Computed values

Q: What does DFT (PBE) give for Pt5NiSi3 (Amm2) (remark: doubtful: it includes the strain energy of another functional's geometry)?
A: The formation energy is -0.6 eV per atom.

Task: estimate the revPBE result for a sheet of Pt3Se2S4.
Answer: ionization energy 5.9 eV

Task: estimate the PET-OMat-S (machine-learned potential) result for MnSb4 (C2/m).
Answer: formation energy 0.1 eV per atom

Q: What does DFT (PBEsol) give for the Cd_Zn defect in hexagonal close-packed zinc (substituted fraction x = 1/36) (remark: doubtful)?
A: The substitution energy is 0.6 eV.

Task: estimate the DFT (PBEsol) result for a (101̄0) slab of manganese selenide (P6₃/mmc) (6.5 Å thick layer) (remark: not the ground state).
Answer: mean distance to the nearest neighbour 2.572 Å, distance between the film's outermost nuclei 5.411 Å and shortest distance between two atoms 2.571 Å

Q: What does DFT (PBEsol) give for a (101̄0)-oriented slab of cadmium selenide (approximately 15 Å thick)?
A: The ionization energy is 5.7 eV.

Q: What does DFT (r2SCAN) give for the (010) surface of KCNS (Pbcm) (16.4 Å film)?
A: The mean distance to the nearest neighbour is 1.720 Å, the distance between the film's outermost nuclei is 15.41 Å and the shortest distance between two atoms is 1.175 Å.

Q: What does DFT (PBEsol) give for the Ta_Fe⁰ defect in TaFe₂ (Fd3̄m) (periodic cell with 24 atoms) (remark: doubtful)?
A: The net spin moment of the cell is 12.66 μB.

Task: estimate the DFT-LDA result for ZrTiCl₆ (P3̄1m) (remark: doubtful).
Answer: density of states within about 0.4 eV of the Fermi level 0.388 states/eV per atom and spin polarisation near the Fermi level 57.59 %

Task: estimate the DFT (PBEsol) result for rock-salt indium arsenide.
Answer: lattice constant a 5.642 Å, density 7.016 g/cm³, mean distance to the nearest neighbour 2.821 Å and shortest distance between two atoms 2.821 Å
Measurements on InAs (cubic, F-43m) find a density of 5.667 g/cm³ (300 K).

Task: estimate the DFT (PBE) result for the (001) surface of LiAlO2 (P41212) (6.3 Å film).
Answer: mean distance to the nearest neighbour 1.747 Å, distance between the film's outermost nuclei 4.945 Å and shortest distance between two atoms 1.678 Å

Q: What does PET-OMat-S (machine-learned potential) give for CuAg₇Cd₄ (P3̄m1) (remark: doubtful: the cell and its end members may not have kept one structure)?
A: The energy of mixing from Cu2Cd and Ag2Cd in the P63/mmc structure is 3.005 meV/atom.

Task: estimate the DFT (PBEsol) result for purple plague (Al₂Au) (Fm3̄m).
Answer: lattice constant a 6.002 Å, density 7.710 g/cm³, mean distance to the nearest neighbour 2.599 Å and shortest distance between two atoms 2.599 Å
When Al2Au (Fm-3m) is measured, a = 6 Å (face-centred cubic) and the density is 7.71 g/cm³ (fcc, X-ray density from lattice constant).

Q: What does DFT (PBEsol) give for the (010) surface of TiGeSi (Fdd2) (10.8 Å film)?
A: The density of states within about 0.2 eV of the Fermi level is 0.664 states/eV per atom.

Q: What does HSE06+D3(BJ) give for the Au_Cd defect in CdHgSTe (Pmm2) (+2% equibiaxial strain parallel to (001), a {001} plane of the underlying tetragonal lattice, Au doping level 12.5%)?
A: The net spin moment of the cell is 1.005 μB and the largest spin moment on one atom is 0.177 μB.

Q: What does HSE06@PBE give for an isolated sheet of AlIn₂Se₂S?
A: The theoretical band gap is 2.6 eV.

Task: estimate the DFT (PBEsol) result for the (11-20) surface of MgZr (R-3m) (7.6 Å film).
Answer: surface energy 1.5 J/m²

Q: What does DFT (PBEsol) give for ZrTiS₄ (P2₁/m)?
A: The volume is 18 Å³ per atom.

Q: What does DFT (PBEsol) give for Ni₇Ag (Fm3̄m)?
A: The density of states within about 0.4 eV of the Fermi level is 1.551 states/eV per atom, the spin polarisation near the Fermi level is -58.42 % and the largest spin moment on one atom is 0.590 μB.

Task: estimate the PBE0@PBE result for Sb substituting for Si in beta-Y2Si2O7 (C2/m) (1 in 6).
Answer: theoretical widest gap near the Fermi level 2.622 eV, theoretical gap between filled and empty levels 2.587 eV, net spin moment of the cell 1 μB and largest spin moment on one atom 0.172 μB

Task: estimate the optB88-vdW result for Cd₆S₄TeSe (Cm).
Answer: volume 23 Å³ per atom

Q: What does DFT (PBE) give for the V_La⁰ defect (site 5 of 5) in La₅YO₉ (P3m1) (periodic cell with 45 atoms)?
A: The net spin moment of the cell is 3 μB and the largest spin moment on one atom is 0.145 μB.

Q: What does DFT (PBE) give for a neutral Si-on-Ge antisite in Si4GeC3 (P-43m) (32-atom cell, from the pure elements)?
A: The formation energy is -0.4 eV.

Task: estimate the DFT (PBEsol) result for F substituting for O in beta-cristobalite SiO2 (I-42d) (1 in 16).
Answer: net spin moment of the cell 0.993 μB and largest spin moment on one atom 0.147 μB

Q: What does DFT-LDA give for a (110) slab of Cs₃BrI₂ (P4/mmm) (12.5 Å thick layer)?
A: The theoretical smallest direct gap is 3.485 eV.

Q: What does hybrid DFT (HSE06) give for the V_Ga⁰ defect in a sheet of gallium telluride (supercell of 36 atoms at an in-plane biaxial strain of +2.4%)?
A: The theoretical widest gap near the Fermi level is 0.977 eV, the theoretical gap between filled and empty levels is 0.080 eV, the net spin moment of the cell is 1 μB and the largest spin moment on one atom is 0.171 μB.

Q: What does PET-MAD-S 1.6 (machine-learned potential) give for In₃AlAs₂PSb (Amm2)?
A: The volume is 28 Å³ per atom.

Task: estimate the revPBE result for the (11-20) surface of NiPt (R-3m) (4.0 Å film).
Answer: magnetic moment 0.7 μB per atom

Q: What does PBE+U give for TiFeO₃ (R3c)?
A: The largest spin moment on one atom is 3.711 μB.
As measured, TiFeO3 (ilmenite, R-3) has an ordered moment of 4 μB (for Fe).

Q: What does DFT (PBE) give for YIn2N3 (Immm)?
A: The formation energy is -0.4 eV per atom.

Task: estimate the MACE-MPA-0 (machine-learned potential) result for the V_Pt⁰ defect (next to 6 In and 3 Y) in YPtIn (P31m) (27-atom supercell, referenced to the pure elements).
Answer: formation energy 2.1 eV

Task: estimate the HSE06@PBE result for a (111) slab of beta-lead fluoride (6.8 Å thick layer).
Answer: ionization energy 7.5 eV